formula, system, theory, remark, result
a-In-Zn-O (cation ratio In:Zn = 1:3), "Zn atom (neighbours O at 2.00, 2.02 and 2.08 Å; H at 1.62 Å; nearest metal Zn at 2.68 Å; 1.62 Å from the defect) at an O vacancy with one H 3.0 Å away (charge -1; as H on metal; the missing O was bonded to 1 In and 3 Zn; the metals nearest to the vacant site are Zn at 1.4 Å, Zn at 1.5 Å, In at 2.1 Å, Zn at 2.5 Å and Zn at 3.2 Å)", r²SCAN ΔSCF, "not checked against measurements; a learned potential made the glass; it may ionize in a larger cell; metals trap two of the electrons, and in HSE06 such forms are almost never as stable as charge +1; without the cell's charged background, about 0.2 eV higher per unit of positive charge", ΔE_B(Zn 2p) with respect to the pristine-film Zn average 0.35 eV
a-In-Zn-O (cation ratio In:Zn = 1:2), "Zn atom (neighbours O at 1.94, 1.94 and 1.98 Å; H at 1.81 Å; nearest metal Zn at 2.73 Å; 1.81 Å from the defect) at an O vacancy holding one H (charge +1; as H on metal; the missing O was bonded to 4 Zn; nearest metals Zn at 1.9 Å, Zn at 1.9 Å, Zn at 2.0 Å, Zn at 2.5 Å and Zn at 3.5 Å)", r²SCAN ΔSCF, "not checked against measurements; a learned potential made the glass; without the cell's charged background, about 0.2 eV higher per unit of positive charge", ΔE_B(Zn 2p) with respect to the pristine-film Zn average 0.47 eV
a-In-Zn-O (cation ratio In:Zn = 1:5), "Zn atom (neighbours O at 1.93, 1.94, 1.96 and 2.08 Å; nearest metal Zn at 2.67 Å; 3.89 Å from the defect) at interstitial H (charge +1; as a hydroxyl; nearest metals Zn at 2.4 Å, Zn at 2.5 Å, Zn at 2.5 Å, Zn at 2.6 Å and Zn at 2.6 Å)", r²SCAN ΔSCF, "not checked against measurements; a learned potential made the glass; includes a lasting rearrangement of the glass; without the cell's charged background, about 0.2 eV higher per unit of positive charge", ΔE_B(Zn 2p) with respect to the pristine-film Zn average -0.08 eV
amorphous Ga-Zn oxide (Ga:Zn = 1:1), metal with a share of the trapped electrons at an O vacancy holding one H (charge -1; with two electrons trapped on metals), r²SCAN ΔSCF, "not checked against measurements; a learned potential made the glass; without the cell's charged background, about 0.2 eV higher per unit of positive charge; some sites may ionize in a larger cell; some sites aren't minima in HSE06; some sites include a lasting rearrangement of the glass", "mean Zn 2p core-level binding-energy shift over 23 Zn sites (relative to the Zn mean in the defect-free film) -0.09 eV; Zn 2p BE shift vs. the defect-free film's Zn mean (lowest of 23 Zn sites) -0.67 eV; Zn 2p chemical shift with respect to the average Zn 2p binding energy in the defect-free film, highest of 23 sites where that atom is zinc 0.60 eV; Zn 2p BE shift vs. the defect-free film's Zn mean (average of the 4 sites with 2 O as bonded neighbors) 0.31 eV; Zn 2p BE shift vs. the defect-free film's Zn mean (average of the 18 sites with 3 O as bonded neighbors) -0.18 eV"